PbCd3TeSSe2 (Cm) | r²SCAN | lattice constant a: 8.562 Å | lattice constant b: 9.026 Å | lattice constant c: 6.390 Å | density: 5.839 g/cm³ | mean distance to the nearest neighbour: 2.665 Å | β of the conventional cell: 96.86 °
TiGeO₄ (I-4m2), -1.2% biaxial strain in the (110) plane | r²SCAN | strain normal to the (110) plane: 1.244 %
SnPb2O4 (P1), +4.5% biaxial strain in the (001) plane, other dimensions held | r²SCAN+rVV10 | lowest optical phonon at the zone centre (negative if imaginary): 48.75 cm⁻¹
Cd₂Zn₃S₂Te₃ (R3m), +0.8% biaxial strain in the (0001) plane | PBEsol | volume: 26.9 Å³/atom